crystal, space group, case, functional, remark, result
rhombohedral Pb5Ge3Si2, "R3m, #160", -, SevenNet-0 (machine-learned potential), without LO-TO splitting, ω_max(Γ) 344 cm⁻¹
orthorhombic BeZn2O3, "Imm2, #44", -, optB86b-vdW, -, E_form -2.00 eV/atom
hexagonal La3CdAl3Ge2, "P-62m, #189", -, HSE06, -, theoretical VBM–CBM gap 0.00 eV
rhombohedral LaYO2, "R-3m, #166", under 1.5 GPa pressure, HSE06, -, average volume per atom 20.5 Å³/atom